Simulation summary

compound, symmetry, case, method, remark, result
an antiparallel bilayer of SnS2 in AbC AcB stacking, -, "under a vertical pressure of 2 GPa, sites lettered from the bottom, anions in capitals", rev-vdW-DF2, not checked against measurements, "electrostatic potential difference (vacuum above minus vacuum below) 41.0 mV; rigid-layer shear (C) mode frequency 28.8 cm^-1; layer-breathing mode (LBM) frequency for rigid layers 46.4 cm^-1; ΔV (electrostatic potential averaged over atomic sites, top layer − bottom layer) 41.0 mV"
Sr₅Ti₄O₁₃ member of the Ruddlesden-Popper homologous series, -, "(001) film at +3% biaxial strain, space group Cmc21, the ideal Ruddlesden-Popper cell's axes a ≤ b, single domain at 0 K and fixed strain", r²SCAN+rVV10 with PBEsol's Born charges and ε∞, "this method missed its lab check; the cell is polar, so this may be a frozen ferroelectric's response", large-signal out-of-plane permittivity over ±1 MV/cm 29.9; out-of-plane induced polarization at 1 MV/cm 2.56 μC/cm²; capacitive energy density at 1 MV/cm (E ⊥ film plane) 1.28 J/cm³
indium nitride, "P6₃mc, No. 186", "(101̄0) IDB*, 3% tensile strain normal to the plane, including the work done against the constant normal stress", DFT-r2SCAN, not checked against measurements, planar fault energy 169 mJ/m²
intermediate complex in the ligand exchange HfI₄ + Al(CH₃)₂Cl → HfClI₃ + Al(CH₃)₂I in the gas phase, -, "spin multiplicity 1, containing both the breaking and the forming bonds", PW6B95-D3(BJ)//ωB97X-D3(BJ), not checked against measurements, enthalpy change from the free reactants at 298 K -79.7 kJ/mol